Simulation summary

crystal	space group	case	method	remark	result
Ga$_{5}$CoY	P4/mmm	neutral Co$_{Ga}$ (12-fold site), 28 atoms/cell	DFT-PBE	-	mean outward NN displacement Δr around the defect -0.089 Å; largest host-atom relaxation distance 0.155 Å
Ga$_{3}$InAl$_{2}$As$_{6}$	P31m	-	rSCAN	doubtful: it includes the strain energy of another functional's geometry	formation energy -0.50 eV/atom